Within PBE0-D3(BJ), the gas-phase reaction Zr(NMe2)4(PMe3) → Zr(NMe2)4 + PMe3 (remark: not checked against measurements) is found to have a bond strength as the dissociation enthalpy at T = 298 K of 54.0 kJ mol⁻¹ and a reaction entropy at 298 K and 1 bar of 177 J/(mol K).
Within r²SCAN-D4//PBE0-D3(BJ), the gas-phase reaction TaCl4(OH) → TaCl4 + OH (remark: not checked against measurements) is found to have a bond strength as the dissociation enthalpy at T = 298 K of 423.4 kJ mol⁻¹.
Within PBE0-D3(BJ), the gas-phase reaction CoI(CO)4 → CoI(CO)3 + CO (remark: this method missed its lab check; a ground state's spin is unsure) is found to have a bond strength as the dissociation enthalpy at T = 298 K of 45.1 kJ mol⁻¹ and a reaction entropy at 298 K and 1 bar of 181 J/(mol K).
Within r²SCAN-D4//PBE0-D3(BJ), the gas-phase reaction WEt6 → WEt5 + Et is found to have a bond strength as the dissociation enthalpy at T = 298 K of 110.4 kJ mol⁻¹.
the gas-phase reaction AsPh3 → AsPh2 + Ph was studied in CCSD(T)//PBE0-D3(BJ) (remark: not checked against measurements), where its bond strength as the dissociation enthalpy at T = 298 K equals 311.1 kJ mol⁻¹.
Within PBE0-D3(BJ), the gas-phase reaction Hf(NMe2)3(OiPr) → Hf(NMe2)2(OiPr) + NMe2 (remark: not checked against measurements) is found to have a bond strength as the dissociation enthalpy at T = 298 K of 371.8 kJ mol⁻¹ and a reaction entropy at 298 K and 1 bar of 196 J/(mol K).
Within PBE0-D3(BJ), the gas-phase reaction ScCp2(OtBu) → ScCp2 + OtBu (remark: not checked against measurements) is found to have a bond strength as the dissociation enthalpy at T = 298 K of 426.0 kJ mol⁻¹ and a reaction entropy at 298 K and 1 bar of 194 J/(mol K).
Within r²SCAN-D4//PBE0-D3(BJ), the gas-phase reaction Ti(CH2tBu)Cl3 → TiCl3 + CH2tBu is found to have a bond strength as the dissociation enthalpy at T = 298 K of 213.8 kJ mol⁻¹.
Within CCSD(T)//PBE0-D3(BJ), the gas-phase reaction SrF2 → SrF + F (remark: not checked against measurements) is found to have a bond strength as the dissociation enthalpy at T = 298 K of 566.3 kJ mol⁻¹.
the gas-phase reaction WCl(OH)5 → W(OH)5 + Cl was studied in CCSD(T)//PBE0-D3(BJ), where its bond strength as the dissociation enthalpy at T = 298 K equals 270.3 kJ mol⁻¹.
the gas-phase reaction CuCl(CNMe) → CuCl + CNMe (CNMe: methyl isocyanide) was studied in CCSD(T)//PBE0-D3(BJ), where its bond strength as the dissociation enthalpy at T = 298 K equals 231.7 kJ mol⁻¹.
Within ωB97M(2)//PBE0-D3(BJ), the gas-phase reaction Cu(mmp) → Cu + mmp (mmp: 1-methoxy-2-methyl-2-propoxo) (remark: not checked against measurements) is found to have a bond strength as the dissociation enthalpy at T = 298 K of 292.1 kJ mol⁻¹.
the gas-phase reaction GeMe3(CF3) → GeMe2(CF3) + Me was studied in PBE0-D3(BJ), where its bond strength as the dissociation enthalpy at T = 298 K equals 333.1 kJ mol⁻¹ and its reaction entropy at 298 K and 1 bar equals 172 J/(mol K).
the gas-phase reaction InEt2(hmds) → InEt2 + hmds (hmds: bis(trimethylsilyl)amido) was studied in CCSD(T)//PBE0-D3(BJ) (remark: not checked against measurements), where its bond strength as the dissociation enthalpy at T = 298 K equals 364.6 kJ mol⁻¹.
Within r²SCAN-D4//PBE0-D3(BJ), the gas-phase reaction In(hfac) → In + hfac (hfac: hexafluoroacetylacetonato) (remark: not checked against measurements; spin-orbit coupling is treated only roughly) is found to have a bond strength as the dissociation enthalpy at T = 298 K of 412.8 kJ mol⁻¹.
the gas-phase reaction Zr(NHMe)(OMe)3 → Zr(OMe)3 + NHMe was studied in ωB97M-V//PBE0-D3(BJ) (remark: not checked against measurements), where its bond strength as the dissociation enthalpy at T = 298 K equals 374.0 kJ mol⁻¹, its ΔG (298 K, 1 bar) equals 322 kJ mol⁻¹, its ΔG (500 K, 1 bar) equals 283 kJ mol⁻¹ and its ΔG (700 K, 1 bar) equals 245 kJ mol⁻¹.
Within r²SCAN-D4//PBE0-D3(BJ), the gas-phase reaction ZnCl(OiPr) → ZnCl + OiPr (remark: not checked against measurements) is found to have a bond strength as the dissociation enthalpy at T = 298 K of 335.0 kJ mol⁻¹.
the gas-phase reaction GaCl(NMe2)2 → Ga(NMe2)2 + Cl was studied in PBE0-D3(BJ) (remark: not checked against measurements), where its bond strength as the dissociation enthalpy at T = 298 K equals 436.2 kJ mol⁻¹ and its reaction entropy at 298 K and 1 bar equals 136 J/(mol K).
Within ωB97M-V//PBE0-D3(BJ), the gas-phase reaction GeMe3Br → GeMe2Br + Me is found to have a bond strength as the dissociation enthalpy at T = 298 K of 331.9 kJ mol⁻¹, a ΔG (298 K, 1 bar) of 281 kJ mol⁻¹, a ΔG (500 K, 1 bar) of 246 kJ mol⁻¹ and a ΔG (700 K, 1 bar) of 211 kJ mol⁻¹.
Within CCSD(T)//PBE0-D3(BJ), the gas-phase reaction Ru(CO)4(PF3) → Ru(CO)3(PF3) + CO is found to have a bond strength as the dissociation enthalpy at T = 298 K of 136.0 kJ mol⁻¹.
Within ωB97M(2)//PBE0-D3(BJ), the gas-phase reaction BiH2(OMe) → BiH2 + OMe (remark: not checked against measurements) is found to have a bond strength as the dissociation enthalpy at T = 298 K of 233.9 kJ mol⁻¹.
Within r²SCAN-D4//PBE0-D3(BJ), the gas-phase reaction B(nBu)Cl2 → BCl2 + nBu (remark: not checked against measurements) is found to have a bond strength as the dissociation enthalpy at T = 298 K of 393.9 kJ mol⁻¹.
the gas-phase reaction CH3Br → CH3 + Br was studied in ωB97M(2)//PBE0-D3(BJ), where its bond strength as the dissociation enthalpy at T = 298 K equals 293.0 kJ mol⁻¹.
Within PBE0-D3(BJ), the gas-phase reaction Ba(OtBu)2 → Ba(OtBu) + OtBu (remark: not checked against measurements) is found to have a bond strength as the dissociation enthalpy at T = 298 K of 374.0 kJ mol⁻¹ and a reaction entropy at 298 K and 1 bar of 146 J/(mol K).
the gas-phase reaction PCl2(NHtBu) → PCl2 + NHtBu was studied in ωB97M(2)//PBE0-D3(BJ) (remark: not checked against measurements), where its bond strength as the dissociation enthalpy at T = 298 K equals 330.8 kJ mol⁻¹.
Within ωB97M-V//PBE0-D3(BJ), the gas-phase reaction HfCp2H2 → HfCp2H + H (remark: not checked against measurements) is found to have a bond strength as the dissociation enthalpy at T = 298 K of 312.0 kJ mol⁻¹, a ΔG (298 K, 1 bar) of 276 kJ mol⁻¹, a ΔG (500 K, 1 bar) of 252 kJ mol⁻¹ and a ΔG (700 K, 1 bar) of 228 kJ mol⁻¹.
the gas-phase reaction MoF5I → MoF5 + I was studied in ωB97M(2)//PBE0-D3(BJ), where its bond strength as the dissociation enthalpy at T = 298 K equals 67.4 kJ mol⁻¹.
the gas-phase reaction AlH2I → AlH2 + I was studied in r²SCAN-D4//PBE0-D3(BJ) (remark: not checked against measurements), where its bond strength as the dissociation enthalpy at T = 298 K equals 342.7 kJ mol⁻¹.
the gas-phase reaction Cu(OH) → Cu + OH was studied in r²SCAN-D4//PBE0-D3(BJ) (remark: not checked against measurements), where its bond strength as the dissociation enthalpy at T = 298 K equals 314.4 kJ mol⁻¹.
the gas-phase reaction Zr(NMe2)3(NEt2) → Zr(NMe2)3 + NEt2 was studied in ωB97M(2)//PBE0-D3(BJ) (remark: not checked against measurements), where its bond strength as the dissociation enthalpy at T = 298 K equals 372.4 kJ mol⁻¹.
the gas-phase reaction SiH(NMe2)3 → Si(NMe2)3 + H was studied in ωB97M-V//PBE0-D3(BJ), where its bond strength as the dissociation enthalpy at T = 298 K equals 401.0 kJ mol⁻¹, its ΔG (298 K, 1 bar) equals 362 kJ mol⁻¹, its ΔG (500 K, 1 bar) equals 335 kJ mol⁻¹ and its ΔG (700 K, 1 bar) equals 308 kJ mol⁻¹.
Within CCSD(T)//PBE0-D3(BJ), the gas-phase reaction YI2 → YI + I (remark: not checked against measurements) is found to have a bond strength as the dissociation enthalpy at T = 298 K of 333.2 kJ mol⁻¹.